Crystal; Symmetry; Method; Remark; Lowest optical phonon frequency at Γ (imaginary shown as negative) [cm⁻¹]
Hf3ZrN4; R-3m; PET-OMat-S (machine-learned potential); -; 87.04
ZrHf3CN; Amm2; PET-OMat-S (machine-learned potential); -; 49.70
Mo3WTa2; Amm2; EAM (force field); -; 93.21
In2SeS; Pmn21; GGA-PBE; -; 35.26
Ni3Ge2; P-6m2; GGA-PBEsol; -; 95.31
Nb2AsP; Imm2; PET-OMAD-S (machine-learned potential); -; 149.9
CoFeCaAs2; I-4m2; MACE-MPA-0 (machine-learned potential); doubtful: it relaxed to a cell whose proportions differ from the given one's by over 8%; 116.0
HgPbSe2; R3m; DFT-LDA; -; 17.37
BiSb3Se3Te3; Pm; PET-OMat-S+D3(BJ) (machine-learned potential); -; 43.67
PbK2SiTe4; C2/m; GGA-PBE; -; 34.39
Ni2Pt2Fe; R-3m; MACE-MPA-0 (machine-learned potential); -; 44.73
Zn4SSeTe2; P3m1; GGA-PBEsol; -; 34.38
Al5Cu; P2/m; PET-MAD-S 1.6 (machine-learned potential); -; 88.38
Zn2Mg2STe3; Cm; GGA-PBEsol; -; 39.01
Ge2BiSbTe5; Cm; PET-OMat-S (machine-learned potential); -; -66.40
CaCdS2O8; Amm2; SevenNet-l3i5 (machine-learned potential); -; 51.63